First-principles data

r2SCAN meta-GGA predicts that BiCuPtS3 (space group P212121) has an elastic stiffness constant C44 of 19.9 GPa, an elastic stiffness constant C55 of 39.7 GPa and an elastic stiffness constant C66 of 41.8 GPa.

r2SCAN meta-GGA gives Fe4Co3 (space group C2/m) an elastic stiffness constant C46 of -1.3 GPa.

r2SCAN meta-GGA gives Sr6Ga2RuO12 (space group C2/m) an elastic stiffness constant C46 of 0.2 GPa.

r2SCAN meta-GGA gives CuGeRhS4 (space group No. 74) an elastic stiffness constant C11 of 183 GPa, an elastic stiffness constant C12 of 57.3 GPa, an elastic stiffness constant C13 of 74.0 GPa, an elastic stiffness constant C22 of 188 GPa, an elastic stiffness constant C23 of 78.0 GPa and an elastic stiffness constant C33 of 165 GPa.